First-principles data

We ran ωB97X-D3(BJ) on the gas-phase ligand exchange HfF4 + AlI3 → HfF3I + AlFI2 and found that its Hf-I bond length in the first product (bond formed by the reaction) is 2.67 Å, its Hf-I Mayer BO (bond formed, product 1) is 1.11, its partial atomic charge (Hirshfeld) on Hf in product 1 is 0.89 e, its length of the new aluminum–fluorine bond in the second reaction product is 1.64 Å, its MBO(Al–F) for the new bond in the second product is 1.14 and its Hirshfeld atomic charge of Al in the second reaction product is 0.50 e.
When the gas-phase ligand exchange HfI4 + AlCl3 → HfClI3 + AlCl2I is calculated with ωB97X-D3(BJ), the d(Hf-I) for the reacting bond of reactant 1 is 2.64 Å, the Mayer bond order (MBO) of the reactive Hf–I bond in the first reactant is 1.26, the q_Hirshfeld(Hf) in the first reactant is 0.39 e, the length of the aluminum–chlorine bond that reacts in the second reactant is 2.07 Å, the MBO(Al–Cl) for the reacting bond in the second reactant is 1.27 and the q(Al) (Hirshfeld, second reactant) is 0.54 e.
We ran ωB97X-D3(BJ) on the TS of HfI4(g) + Si(OH)(NH2)3(g) → Hf(OSi(NH2)3)I3(g) + HI(g) (singlet path; second reactant: a molecular model of a silanol on nitride; surface modeled: silicon nitride) (remark: another of the model's groups binds in the highest saddle, which may lie too low) and found that its Hf-I distance (breaking bond) is 3.11 Å, its Mayer bond order of the breaking Hf–I bond is 0.45, its H-O distance (breaking bond) is 1.56 Å, its Mayer bond order of the breaking H–O bond is 0.14, its length of the developing hafnium–oxygen bond is 2.07 Å and its MBO(Hf···O) for the bond being formed is 0.77.
When the ligand-exchange pathway from HfI4 + Si2H6 to HfHI3 + SiH3SiH2I in the gas phase is calculated with ωB97X-D3(BJ), the d(Hf-I) for the reacting bond of reactant 1 is 2.64 Å, the Mayer bond order (MBO) of the reactive Hf–I bond in the first reactant is 1.26, the q_Hirshfeld(Hf) in the first reactant is 0.39 e, the length of the silicon–hydrogen bond that reacts in the second reactant is 1.49 Å, the MBO(Si–H) for the reacting bond in the second reactant is 0.95 and the q_Hirshfeld(Si) at the reaction site in reactant 2 is 0.2 e.